Simulation summary

bare TiN(100), reaction [Cl]* + Ru(EtCp)2 → EtCp* + [Cl]Ru(EtCp) (Ru(EtCp)2 = bis(ethylcyclopentadienyl)ruthenium) at a full inhibitor layer of trichloro(propyl)silane (bound by Si(nPr)Cl3 → SiC3H7Cl2* + Cl*; 1.7 per nm²), less one molecule per cell,, 1.78 nm² cell, gas at 10 Pa by transition-state theory on rev-vdW-DF2//r²SCAN+rVV10 (remark: not checked against measurements; no saddle was found; the products lie above the transition state; with estimated vibrations) -> log10 of the site-normalised net rate (s⁻¹) at 150 °C, parallel reactions not considered -33.7, log10 of the site-normalised net rate (s⁻¹) at 250 °C, parallel reactions not considered -25.3, log10 of the site-normalised net rate (s⁻¹) at 350 °C, parallel reactions not considered -20.8